BC₃Co₂La₂ (#1) / r2SCAN / avg. NN distance (B): 1.479 angstrom